Calculated properties

With r²SCAN, we obtain for Al2 Mg1 Si6 (Pm) a mass per unit volume of 2.23 g cm⁻³, a cohesion energy of 4.00 eV per atom and a total density of states (TDOS) at EF of 0.067 per eV per atom.
Calculations on Sb1 Se1 Sn2 (R3̄m) with r²SCAN yield a mass per unit volume of 6.54 g cm⁻³, an E_compound − E_competing phases of 105 meV atom⁻¹, a cohesion energy of 3.03 eV per atom and a total density of states (TDOS) at EF of 0.63 per eV per atom.
Calculations on B12 Cr1 Ru5 (P6̄2m) with r²SCAN yield a mass per unit volume of 7.30 g cm⁻³, an E_compound − E_competing phases of 1 meV atom⁻¹, a cohesion energy of 6.39 eV per atom and a total density of states (TDOS) at EF of 0.21 per eV per atom.
Calculations on WRe (P42/mmc) with r²SCAN yield a mass per unit volume of 19.89 g cm⁻³, a cohesion energy of 7.69 eV per atom and a total density of states (TDOS) at EF of 0.844 per eV per atom.
Calculations on Mg2 N1 Sb1 (Cmcm) with r²SCAN yield a mass per unit volume of 4.31 g cm⁻³, an E_compound − E_competing phases of 151 meV atom⁻¹, a cohesion energy of 3.24 eV per atom and a total density of states (TDOS) at EF of 0.29 per eV per atom.
Calculations on Ca3 Sn1 Te4 (Cmcm) with r2SCAN+rVV10 yield a mass per unit volume of 4.85 g cm⁻³, an E_compound − E_competing phases of 34 meV atom⁻¹ and a cohesion energy of 4.00 eV per atom.
With SCAN, we obtain for Na1 O2 Ru1 (C2/m) a mass per unit volume of 6.07 g cm⁻³ and a total density of states (TDOS) at EF of 0.09 per eV per atom.
With r2SCAN+U, we obtain for CuCmO₂ (P6₃/mmc) a mass per unit volume of 8.44 g cm⁻³ and an E_compound − E_competing phases of 31 meV atom⁻¹.
Calculations on Cu1 Ir1 O2 (R3̄m) with r2SCAN+U yield a mass per unit volume of 9.74 g cm⁻³ and an E_compound − E_competing phases of 157 meV atom⁻¹.
Calculations on PbPt2O6 (Pbcn) with r²SCAN yield a mass per unit volume of 10.92 g cm⁻³, an E_compound − E_competing phases of 108 meV atom⁻¹ and a cohesion energy of 4.15 eV per atom.
Calculations on Ba1 Hg5 (P6/mmm) with PBEsol yield a mass per unit volume of 11.86 g cm⁻³, an E_compound − E_competing phases of 15 meV atom⁻¹ and a total density of states (TDOS) at EF of 0.41 per eV per atom.
With r²SCAN, we obtain for Ga2 Rh3 Zn1 (P4/mmm) a mass per unit volume of 10.59 g cm⁻³, an E_compound − E_competing phases of 16 meV atom⁻¹, a cohesion energy of 4.60 eV per atom and a total density of states (TDOS) at EF of 0.22 per eV per atom.
Calculations on Cu6 O8 Sn1 (Fm3̄m) with r2SCAN+U yield a mass per unit volume of 5.41 g cm⁻³ and an E_compound − E_competing phases of 57 meV atom⁻¹.
Calculations on lithium strontium vanadate (LiSrVO₄) (I4̄) with r²SCAN yield a mass per unit volume of 3.63 g cm⁻³, an E_compound − E_competing phases of 37 meV atom⁻¹ and a cohesion energy of 5.64 eV per atom.
Calculations on K2H (P-3m1) with r²SCAN yield a mass per unit volume of 1.17 g cm⁻³, an E_compound − E_competing phases of 78 meV atom⁻¹, a cohesion energy of 1.46 eV per atom and a total density of states (TDOS) at EF of 0.27 per eV per atom.
Calculations on Pd9 Sb9 Ti7 (C2) with r²SCAN yield a mass per unit volume of 8.12 g cm⁻³, an E_compound − E_competing phases of 128 meV atom⁻¹, a cohesion energy of 4.23 eV per atom and a total density of states (TDOS) at EF of 0.51 per eV per atom.